DFT results

We ran PBEsol+SOC on TiRh$_2$Ga (space group I4/mmm) and found that its DOS near E$_F$ (about ±0.2 eV) is 0.317 states/eV per atom and its average v$_F$ is 5.540 10⁵ m/s.

We ran r2SCAN meta-GGA on Sc$_2$RuCo$_3$ (space group R$\bar{3}$m) and found that its mean atomic volume is 14.5 Å3/atom.

When NiCuSn (space group I4/mmm) is calculated with DFT-LDA, the bulk modulus B$_0$ is 154 GPa.

We ran r2SCAN meta-GGA on AuGaSe$_2$ (space group P4$_2$/m) and found that its heat of formation is -0.44 eV/atom.

We ran GGA-PBEsol on VWCr$_2$ (space group Fm$\bar{3}$m) (remark: without LO-TO splitting) and found that its highest optical phonon frequency at Γ is 314 cm-1.

We ran optB88-vdW on Al$_2$PSb (space group R3m) (+2.25% [0001] uniaxial strain) and found that its mean atomic volume is 25.5 Å3/atom.

When LaPd$_3$Au$_2$ (space group P6/mmm) is calculated with MACE-MPA-0 (machine-learned potential), the highest Γ-point phonon frequency of the simulation cell is 216.6 cm-1.

When Sr$_2$LaFeO$_6$ (space group Fm$\bar{3}$m) is calculated with SCAN (remark: not the ground state), the largest on-site spin moment is 2.601 Bohr magnetons.

When ScNbO$_4$ (space group C2/m) is calculated with r2SCAN meta-GGA, the ρ$_{calc}$ is 4.059 g cm⁻³, the average nearest-neighbour interatomic distance is 1.931 Å, the unit cell dimension a is 12.89 Å, the b-axis lattice constant is 3.905 Å, the c-axis lattice parameter is 6.864 Å and the angle between the a and c axes of the conventional cell is 107.1 deg.

We ran PET-OMat-S (machine-learned potential) on ZrNi$_2$In$_3$ (space group P6/mmm) (remark: without LO-TO splitting) and found that its highest optical phonon frequency at Γ is 274 cm-1.

We ran r2SCAN+SOC on Cd$_5$HgSSe$_5$ (space group R3) and found that its calculated direct band gap is 0.743 eV.

When BaGeF$_6$ (space group Fm$\bar{3}$m) is calculated with r2SCAN meta-GGA, the static ε$_r$ is 4.6.